DFT results

At the PET-OMat-S (machine-learned potential) level, TlAg2NaCl6 (R3) shows a volume of 26.0 Å³/atom.
According to DFT (PBEsol), ZnSiPBi (I212121) has a volume of 23.7 Å³/atom.
At the r2SCAN meta-GGA level, CuAg (P4/mmm) shows a volume of 14.4 Å³/atom.
At the PET-OMat-S (machine-learned potential) level, Cu2HfCa (P4/mmm) shows a volume of 19.4 Å³/atom.
At the HSE12s level, layered MoLiO2 (R-3m) (P = 4 GPa) shows a volume of 8.5 Å³/atom.
At the PET-OMAD-S (machine-learned potential) level, Pb3Sn2SeTe4 (R3m) shows a volume of 31.4 Å³/atom.
According to revTPSS, B2 AlIr (uniaxial strain ε = -1.5% along [001]) has a volume of 13.3 Å³/atom.
According to DFT (PBEsol), AlFe2Ge (P4/mmm) has a volume of 11.4 Å³/atom.